First-principles data

MACE-MPA-0 (machine-learned potential) gives MoIr2Co [Amm2] a bulk modulus B_0 of 321 GPa. HSE predicts that Sc₃Ir₂Mg₃ [#189] has a bulk modulus B_0 of 92 GPa. AM05 gives CsGeO₆Br [#149] a bulk modulus B_0 of 55 GPa. PET-OMat-S (machine-learned potential) predicts that RuRhCo [#25] has a bulk modulus B_0 of 189 GPa. PET-OMat-S (machine-learned potential) predicts that NiAuAl₄ [#156] has a bulk modulus B_0 of 107 GPa. PET-MAD-S 1.6 (machine-learned potential) gives SrAgAl [P-62m] (on the lattice of SrAgIn) a bulk modulus B_0 of 34 GPa. HSE gives TiPdGe [#187] a bulk modulus B_0 of 166 GPa. GGA-PBEsol gives AlGaN₂ [#164] a bulk modulus B_0 of 248 GPa.